formula; space group; system; functional; remark; result
(0001) NaGdCu2P2 surface; P-3m1; slab: large; the study of adsorption in HSE06+D4 (starting from r²SCAN's structures); -; S adsorption energy (HSE06+D4) -0.75 eV
(10-10) IrAl3 surface; P63/mmc; -; the study of adsorption in HSE06+D4 (starting from r²SCAN's structures); -; S adsorption energy (HSE06+D4) -2.02 eV
(001) stannite Cu2ZnSiTe4 surface; I-42m; -; the study of adsorption in HSE06+D4 (starting from r²SCAN's structures); -; S adsorption energy (HSE06+D4) 0.52 eV
(101) Pd3Ge surface; I4/mcm; slab: large; the study of adsorption in HSE06+D4 (starting from r²SCAN's structures); -; S adsorption energy (HSE06+D4) -1.178 eV
(-111) Ga27As25N2 surface; P1; -; the study of adsorption in HSE06+D4 (starting from r²SCAN's structures); on one of two sides that nearly tie; S adsorption energy (HSE06+D4) -0.23 eV
(110) BeGeAs2 surface; I-42d; -; the study of adsorption in HSE06+D4 (starting from r²SCAN's structures); -; "S adsorption energy (HSE06+D4) -0.41 eV; HSE06+D4 adsorption energy difference (O minus S) 0.294 eV"
Cu3Si; P63/mmc; (0001) surface; the study of adsorption in HSE06+D4 (starting from r²SCAN's structures); -; S adsorption energy (HSE06+D4) -1.14 eV
(010) orthorhombic ZnSnN2 surface; Pna21; -; the study of adsorption in HSE06+D4 (starting from r²SCAN+rVV10's structures); -; S adsorption energy (HSE06+D4) -0.59 eV